Calculated properties

compound, space group, system, theory, result
HfO2, Pca21, Sc on Hf's site next to Si on Hf's site, PBE0, trap level E_t − E_v (-1/0) 1.57 eV; trap level E_t − E_v (-2/-1) 5.42 eV; trap level E_t − E_v (-3/-2) 5.66 eV
ordered ZnGeAs1.5P0.5, "C2, no. 5", substitutional oxygen on the phosphorus site, r²SCAN with HSE06 band edges, trap level E_t − E_v (0/+1) 0.29 eV; trap depth E_c − E_t (0/+1) 1.06 eV; trap level E_t − E_v (-1/0) 0.57 eV; trap depth E_c − E_t (-1/0) 0.78 eV